orthorhombic NbWTi2O8 in Cmm2, No. 35, neutral Nb antisite on the Ti site (NbTi) (site 2 of 2), 24-site supercell, all Δμ = 0 relative to the elemental phases by r2SCAN+rVV10 → defect formation energy 1.44 eV
rhombohedral Hf3RhS6(11-20) slab in R-3, No. 148, 6.1 Å slab by DFT-r2SCAN → average nearest-neighbor distance 2.412 Å, z_max − z_min of the slab's atomic positions 5.822 Å, separation of the closest pair of atoms 2.344 Å
tetragonal LaCuNiGe2(100) slab in P4/nmm, No. 129, 4.2 Å slab by DFT (LDA) → calculated band-gap energy 0.00 eV
L12 Pt3In in Pm-3m, No. 221, Cu substituting for Pt (CuPt), 1 out of 24 by DFT-HSE06 → average DOS within approximately ±0.4 eV of the Fermi level 0.507 states/eV per atom
tetragonal LaRuSn3(100) slab in I4mm, No. 107, 9.5 Å slab by DFT-PBEsol → electron work function 4.19 eV
orthorhombic BiAlO3(001) slab in Pcca, No. 54, 4.9 Å slab by HISS+SOC (remark: doubtful: it includes the strain energy of another functional's geometry) → surface energy γ 1.11 J m⁻²
trigonal Ru2Cu7Al3 in P3m1, No. 156, Zn substituting for Cu (ZnCu) (next to 4 Al and 10 Cu), x_Zn = 14.3% by DFT-r2SCAN → a 4.116 Å, length of lattice vector c 10.36 Å, average of the 14 shortest interatomic distances from the doping site 2.734 Å, ΔV_atom/V_atom 1.596 %
rhombohedral ZnIrF6 in R-3, No. 148, Sb substituting for Ir (SbIr), 1 out of 4 by BLYP → M_tot per cell 2 μ_B, largest on-site spin moment 0.460 μ_B
orthorhombic TaNb2Ru5(100) slab in Pbam, No. 55, 13.5 Å slab by HISS → calculated band-gap energy 0.00 eV
tetragonal Ta5W4Zn(101) slab in P4/mmm, No. 123, 12.7 Å slab by vdW-DF3-opt2 → electron work function 4.21 eV
rhombohedral Ni2CuAl4(11-20) slab in R-3m, No. 166, 8.1 Å slab by DFT-PBEsol → surface energy γ 1.63 J m⁻²
rhombohedral Sb3Se4 in R-3m, No. 166 by r2SCAN+D4 → average DOS within approximately ±0.4 eV of the Fermi level 0.373 states/eV per atom
monoclinic La4Bi2AsN2(010) slab in C2/m, No. 12, 6.2 Å slab by DFT-HSE06 (remark: doubtful: it includes the strain energy of another functional's geometry) → surface energy γ 0.73 J m⁻²
rhombohedral Ag4Sn3Se8 in R-3m, No. 166, neutral Ag antisite on the Sn site (AgSn), calculated in a cell of 30 atoms by DFT-r2SCAN → average nearest-neighbor outward relaxation at the defect site 0.025 Å, largest displacement magnitude among host-lattice atoms 1.658 Å
monoclinic La4CoSnBi in P21/m, No. 11 by DFT-PBEsol (remark: doubtful: it relaxed to a cell whose proportions differ from the given one's by over 8%) → average DOS within approximately ±0.4 eV of the Fermi level 0.692 states/eV per atom
rhombohedral InNbO3 in R-3, No. 148 by mBEEF (remark: doubtful: it includes the strain energy of another functional's geometry) → heat of formation -2.32 eV per atom
trigonal Ir5Co9 in P3m1, No. 156 by vdW-DF-C09 (remark: doubtful: it includes the strain energy of another functional's geometry) → heat of formation 0.06 eV per atom
NaCl-type gallium monotelluride(110) slab, 8.2 Å slab by DFT-PBEsol → surface energy γ 0.39 J m⁻²
Ni8ZnHg5Ge2 in Amm2 by DFT-r2SCAN → average DOS within approximately ±0.4 eV of the Fermi level 0.605 states/eV per atom
rhombohedral In3Se2S2 in R3m, No. 160 by DFT-r2SCAN → average DOS within approximately ±0.4 eV of the Fermi level 0.328 states/eV per atom
orthorhombic KCd2F5(100) slab in Immm, No. 71, 3.5 Å slab by DFT-r2SCAN → ionization energy 7.25 eV
NaF3 in R-3m, (11-20) surface, 5.6 Å film by DFT-HSE06 → surface energy γ 0.24 J m⁻²
rhombohedral TlFeF6 in R-3, No. 148 by DFT-r2SCAN → a 5.145 Å, length of lattice vector c 14.38 Å
trigonal Cs2SrMnBr6 in P-3m1, No. 164, neutral Cs vacancy defect (VCs), 30-site supercell, all Δμ = 0 relative to the elemental phases by DFT-PBEsol → defect formation energy 3.62 eV